Calculated properties

formula  symmetry  system  functional  closest Pt···N contact distance among N atoms adjacent to Pt or to its site before relaxation [Å]  stretching constant k(Pt–N) for the nearest N among atoms neighboring Pt or its starting site [eV/Å²]  2nd shortest Pt–N distance, counting neighbors of Pt and of its unrelaxed position [Å]  k_stretch(Pt–N) for the 2nd nearest N neighbouring Pt or its starting site [eV/Å²]  interatomic distance from Pt to its 3rd nearest N among the neighbours of Pt and of its original site [Å]  Pt–N stretching force constant for the 3rd nearest N among the neighbors of Pt and of its initial site [eV/Å²]
β-Si3N4  P63/m  Pt substituting for Si (Pt_Si), relaxed off-site Pt configuration, -4 charge state  PBEsol  2.04  15.3  2.05  11.4  2.26  4.1